Computed values

| compound | space group | system | theory | remark | result |
|---|---|---|---|---|---|
| As$_5$Ga$_4$In$_2$P | Pmm2 | -3.6% uniaxial strain parallel to [001] | HSE06 | - | theoretical band gap 1.02 eV |
| CdCs$_2$F$_6$Na | Fm$\bar{3}$m | +3.6% (001) biaxial strain | AM05 | - | mean atomic volume 18.6 A^3/atom |
| IrLiS$_2$ | P$\bar{3}$m1 | - | HISS | - | Debye temperature (elastic) 348.0 K |
| F$_6$GaNb | P312 | - | r²SCAN | doubtful: it relaxed to a cell whose proportions differ from the given one's by over 8% | Debye temperature (elastic) 130.0 K |
| Ga$_2$InMg$_2$Ru | C2/m | - | r²SCAN | - | mass density 6.226 g/cm³; mean NN distance 2.729 Å; cell parameter a 8.932 Å; unit-cell edge length b 5.218 Å; unit cell dimension c 5.412 Å; lattice angle β of the conventional cell 121.3 deg |
| CsHgI$_6$In | P312 | - | HSE12 | - | theoretical band gap 2.86 eV |
| HfZrGe2As2 | P4mm | - | optPBE-vdW | doubtful | DOS within ~0.2 eV of E$_F$ 0.387 states/eV per atom |
| chalcopyrite InLiSe$_2$ | - | - | r²SCAN | - | mean atomic volume 26.3 A^3/atom |
| ordered InGa$_2$As$_{0.5}$P$_{1.5}$Bi | C2 | - | PBEsol | - | mean atomic volume 25.8 A^3/atom |
| AlSc$_2$Zn | Pmma | - | LDA | doubtful: it includes the strain energy of another functional's geometry | E$_{form}$ -0.43 eV/atom |
| Cu3AsTe2Se2 | C2 | +3% uniaxial strain along [001] | LDA | - | DOS within ~0.2 eV of E$_F$ 0.417 states/eV per atom |
| ordered Rb$_{0.5}$K$_{0.5}$TlIn$_2$Te$_2$ | C2/m | - | SevenNet-l3i5 (machine-learned potential) | - | G$_{VRH}$ 2.43 GPa; VRH Young's modulus 6.92 GPa; ν$_H$ 0.421; aggregate compressional wave velocity V$_P$ 1.759 km/s; isotropic aggregate V$_S$ 0.650 km/s; Debye temperature (elastic) 66.47 K |